amorphous InGaZnO4 (a-InGaZnO4), In atom (neighbours O at 2.06, 2.10, 2.18, 2.21 and 2.24 Å; nearest metal Ga at 3.13 Å; 5.1 Å from the defect) at an O vacancy holding two H (charge +1; as one H on metal and a hydroxyl; the missing O was bonded to 1 In and 2 Ga; nearest metals Ga at 2.0 Å, Ga at 2.2 Å, In at 2.3 Å, Zn at 2.9 Å and Zn at 3.0 Å); HSE06 on r2SCAN geometries (remark: a learned potential made the glass; it may ionize in a larger cell; this form is never the stable one in HSE06); s contribution to the local spin moment in the PAW sphere 0.010 electrons; p-projected spin density integrated over the atomic PAW sphere 0.003 electrons; nd↑ − nd↓ in the atom's PAW sphere 0.001 electrons